Calculated properties

[PBEsol] Hf3Si (space group #221), (111) surface, slab thickness = 7.3 Å: surface energy per unit area = 1.8 J/m²
[r2SCAN] CdZn6Se3Te4 (space group #8), Bi incorporated on the Te sublattice (site 2 of 4), substituted fraction x = 1/12 (remark: doubtful: the moment doesn't fit the electron count, so bands are partly filled on this k-mesh): net spin magnetisation per cell = 0.556 Bohr magnetons, highest spin magnetic moment among all atomic sites = 0.121 Bohr magnetons
[r2SCAN] YAuCuIn, (110) film, about 10 Å thick (remark: doubtful): N(E) within ~0.2 eV of EF = 0.533 states/eV per atom
[HSE06] Pd6SnBi2 (space group #8), Ge incorporated on the Sn sublattice, substituted fraction x = 1/4: energy of substitution = 0.8 eV
[PBEsol] Mg2La8In (space group #12), (001) surface, slab thickness = 7.6 Å: surface energy per unit area = 0.9 J/m²
[HSE06] Pd3Ni3GeSi2 (space group #157), Sb incorporated on the Si sublattice, substituted fraction x = 1/6 (remark: doubtful: it includes the strain energy of another functional's geometry): energy of substitution = 0.9 eV
[sX-LDA] Rb2PtH6 (space group #225): calculated min. direct gap = 4.261 eV
[mTASK] NaMgIrH6 (space group F-43m), neutral Na-on-Mg antisite, 36-atom cell: net spin magnetisation per cell = 1 Bohr magnetons, highest spin magnetic moment among all atomic sites = 0.183 Bohr magnetons
[PBEsol] ZrFeSb (space group #186), (10-10) surface, slab thickness = 11.2 Å: surface energy per unit area = 1.8 J/m²
[HSE06] CaCuO2 (space group #123), P incorporated on the O sublattice, substituted fraction x = 1/16: N(E) within ~0.4 eV of EF = 0.159 states/eV per atom
[DD-r2SCANH] MgCdZn8Te10 (space group P1): calculated widest band gap in the vicinity of the Fermi level = 2.298 eV, calculated energy separation between the highest filled and lowest empty states = 2.298 eV
[PET-OMAD-S+D3(BJ) (machine-learned potential)] GaAl3As2Sb2 (space group #6): formation energy per atom = -0.2 eV/atom
[r2SCAN+rVV10] MnFeSe2F2 (space group #6): magnetic moment = 1.3 μ_B/atom
[r2SCAN] SrO2 (strontium peroxide) (space group #63) (remark: doubtful): unit-cell parameter a = 5.152 Å, lattice parameter b = 8.271 Å
[HSE06+D3] SnPt3S8 (space group #10), nanosheet, 2 ML: calculated min. direct gap = 2.374 eV
[HSE06] In6GaSn2 (space group C2/m): N(E) within ~0.4 eV of EF = 0.405 states/eV per atom
[r2SCAN] Nb2RuTe4 (space group #12), (110) surface, slab thickness = 3.5 Å: nearest-neighbor distance averaged over all atoms = 2.673 Å, slab thickness d between the centres of the outermost atoms = 3.106 Å, shortest interatomic distance = 2.662 Å
[AM05] LaAl3Si (space group #107), neutral missing La atom, vs. pure elements, 25 atoms/cell (remark: doubtful: it includes the strain energy of another functional's geometry): formation enthalpy = 3.5 eV
[PBEsol] Ba3SrPt3 (space group R-3), (11-20) surface, 9.3 Å film: N(E) within ~0.2 eV of EF = 0.550 states/eV per atom
[HSE06] MnAl12 (space group #204), Cr incorporated on the Mn sublattice, substituted fraction x = 1/4 (remark: doubtful: it includes the strain energy of another functional's geometry): energy of substitution = -0.5 eV
[r2SCAN] TlIn5S6 (space group #11), Cd incorporated on the In sublattice (site 4 of 5), substituted fraction x = 1/20: net spin magnetisation per cell = 1 Bohr magnetons, highest spin magnetic moment among all atomic sites = 0.114 Bohr magnetons
[LDA] Fe2Co (space group #164): magnetic moment = 2.2 μ_B/atom
[HSE06] Sr3Al2O6 (tristrontium aluminate) (space group #139), (101) surface, slab thickness = 7.4 Å: surface energy per unit area = 0.9 J/m²
[r2SCAN] MnIrCoGe (space group #216), Sn incorporated on the Ge sublattice, with 25% tin: N(E) within ~0.4 eV of EF = 0.274 states/eV per atom, degree of spin polarisation around EF = 73.85 %, net spin magnetisation per cell = 20.06 Bohr magnetons, highest spin magnetic moment among all atomic sites = 3.594 Bohr magnetons